Computed values

crystal; space group; system; theory; result
Pd8In2Sb; P4/mmm; (112) surface; r²SCAN; workfunction 4.63 eV
orthorhombic ZnBe2S3; Fdd2; -; r2SCAN+rVV10; ΔEf -1.14 eV per atom
tetragonal Sr3Ge2O7; I4/mmm; -; r²SCAN; ΔEf -2.58 eV per atom
orthorhombic NbWB; Cmcm; -; r²SCAN; "plasma frequency anisotropy ωp,mid/ωp,max along the principal axes 0.95; flat-surface solar absorptance 43 %; daylight transmittance at a film thickness of 200 nm 0.00 %; plasmonic quality factor −ε1/ε2 at 555 nm 0.00; optical reflectance for 555 nm light 54 %; difference in reflectivity between polarization directions at a wavelength of 555 nm 1 points"